## Li6O5PCl (F-43m, #216), conduction electrons
r2SCAN+SOC results
Seebeck coefficient at 300 K (doping 1e+18 per cm³): -424 μV/K
Seebeck coefficient at 300 K (doping 1e+19 per cm³): -232 μV/K
Seebeck coefficient at 300 K (doping 1e+20 per cm³): -79 μV/K

## ZnGe(PO4)2 (C2/m), holes
HSE06+SOC results
Seebeck coefficient at 300 K (doping 1e+18 per cm³): 563 μV/K
Seebeck coefficient at 300 K (doping 1e+19 per cm³): 366 μV/K
Seebeck coefficient at 300 K (doping 1e+20 per cm³): 180 μV/K
Seebeck coefficient at 300 K (doping 1e+21 per cm³): 55 μV/K